1. rutile SnO₂ (P4₂/mnm), Tc_Sn, charge 0, spin 3/2, about D2h symmetry, nucleus: Sn with 6 O at 2.06 to 2.07 Å, 3.71 Å from the atom with the most spin, mean of 4 alike, the higher in isotropic coupling's size of 2 such: HSE06 (remark: the isotropic part lacks core polarization) a_iso(¹¹⁹Sn) -34.9 MHz, ¹¹⁹Sn dipolar hyperfine coupling T (A∥ = a_iso + 2T) -1.42 MHz